r2SCAN run on Li3Ti3Ta5Ir8Si8 (Pmm2) finished: ΔE_f = -0.87 eV per atom